When a surface Co atom (bonded to 9 Co, and to O of the adsorbate; 0.1 Å above the adsorbate-free surface's top heavy atom) beside reacted WOCl4 (split into Cl3OW (on Co) and Cl (on Co)) on Co(0001) (clean surface) (at a coverage of 1.19/nm²) is calculated with r2SCAN+rVV10 (remark: other products may be lower), the minimum Co–Co bond length is 2.41 Å, the largest bonded Co–Co distance is 2.56 Å and the surface–adsorbate Co–O bond length is 2.05 Å.